DFT (PBEsol) run on FrTlCl3, (110) film, about 8 Å thick, with I for the outermost Cl finished: average distance from each atom to its closest neighbor = 2.893 Å, out-of-plane distance between the outermost atoms = 7.848 Å, minimum distance d_min from a substitution site to any atom in the rest of the slab = 2.822 Å
r2SCAN meta-GGA run on BaHfAu2Ga2 in P-6m2, (11-20) slab, film thickness 6.7 Å finished: average distance from each atom to its closest neighbor = 2.726 Å, film thickness (nucleus to nucleus) = 5.266 Å, shortest interatomic contact = 2.510 Å
HSE06 hybrid DFT run on Ca2CrN3 in P-1, (100) surface, 9.4 Å film finished: average distance from each atom to its closest neighbor = 1.939 Å, film thickness (nucleus to nucleus) = 8.098 Å, shortest interatomic contact = 1.639 Å
r2SCAN+D3(BJ) run on PoSbBr in P3m1, sheet, 1 layer finished: average distance from each atom to its closest neighbor = 3.030 Å, out-of-plane distance between the outermost atoms = 3.558 Å, unit-cell edge length a = 4.257 Å
r2SCAN meta-GGA run on PtPdSi in Amm2, (010) surface, 9.3 Å film finished: average distance from each atom to its closest neighbor = 2.426 Å, shortest interatomic contact = 2.295 Å
r2SCAN meta-GGA run on HfPd3Al2 in P-3m1, (10-10) slab, film thickness 11.5 Å finished: average distance from each atom to its closest neighbor = 2.593 Å, film thickness (nucleus to nucleus) = 10.39 Å, shortest interatomic contact = 2.484 Å
DFT (PBEsol) run on Fe3Al2 in Fdd2, (100) slab, film thickness 8.6 Å finished: average distance from each atom to its closest neighbor = 2.398 Å, film thickness (nucleus to nucleus) = 6.807 Å, shortest interatomic contact = 2.339 Å
HSE06 hybrid DFT run on BaCuSeF in P4/nmm, (100) slab, film thickness 6.2 Å finished: average distance from each atom to its closest neighbor = 2.463 Å, film thickness (nucleus to nucleus) = 4.522 Å, shortest interatomic contact = 2.360 Å
r2SCAN meta-GGA run on AuCoO2 in R-3m, (11-20) slab, film thickness 10.0 Å finished: average distance from each atom to its closest neighbor = 1.932 Å, film thickness (nucleus to nucleus) = 8.655 Å, shortest interatomic contact = 1.840 Å
r2SCAN meta-GGA run on SrCoSi in P4/nmm, (100) slab, film thickness 7.7 Å finished: average distance from each atom to its closest neighbor = 2.467 Å, film thickness (nucleus to nucleus) = 6.380 Å, shortest interatomic contact = 2.178 Å
r2SCAN meta-GGA run on YbAuIn in P-62m, (10-10) slab, film thickness 20.2 Å finished: average distance from each atom to its closest neighbor = 2.915 Å, film thickness (nucleus to nucleus) = 18.76 Å, shortest interatomic contact = 2.831 Å
DFT (PBEsol) run on Ag4Al3 in C2/m, (110) surface, 8.3 Å film finished: average distance from each atom to its closest neighbor = 2.667 Å, film thickness (nucleus to nucleus) = 7.489 Å, shortest interatomic contact = 2.619 Å
r2SCAN meta-GGA run on Ba9Ga4 in I4/m, (101) slab, film thickness 10.4 Å finished: average distance from each atom to its closest neighbor = 3.408 Å, film thickness (nucleus to nucleus) = 9.113 Å, shortest interatomic contact = 3.305 Å
r2SCAN meta-GGA run on Pt4Cu3Sn in I4/mmm, (100) slab, film thickness 8.0 Å finished: average distance from each atom to its closest neighbor = 2.617 Å, film thickness (nucleus to nucleus) = 6.489 Å, shortest interatomic contact = 2.573 Å
HSE06+D3 run on Mg2VI6 in P-31m, freestanding sheet, 2L finished: average distance from each atom to its closest neighbor = 2.871 Å, out-of-plane distance between the outermost atoms = 10.25 Å, mean layer spacing = 6.968 Å
r2SCAN meta-GGA run on RhPt2Zn in I4/mmm, (100) slab, film thickness 5.8 Å finished: average distance from each atom to its closest neighbor = 2.667 Å, film thickness (nucleus to nucleus) = 3.944 Å, shortest interatomic contact = 2.644 Å